Compound & Symmetry & Method & 300 K lattice thermal conductivity (LTC) along a from the Peierls–Boltzmann equation using HSE06 [W m⁻¹ K⁻¹] & Lattice thermal conductivity κ$_b$ at 300 K from HSE06 BTE calculations [W m⁻¹ K⁻¹] & Component of the lattice thermal conductivity tensor along c at 300 K (DFT-HSE06, BTE) [W m⁻¹ K⁻¹] & HSE06 BTE mean free path Λ$_{50}$ at 50% thermal conductivity accumulation at 300 K [nm] & Direction-averaged LTC in the isotopically pure limit at 300 K (phonon BTE at the HSE06 level) [W m⁻¹ K⁻¹] & Four-phonon scattering fraction for heat-carrying phonons at 300 K (BTE, HSE06) [%] \\
\hline
Mo1 O6 Sc2 & P4$_2$/mnm & HSE06 & 5.05 & 5.05 & 5.09 & 7.9 & 5.11 & 15.2 \\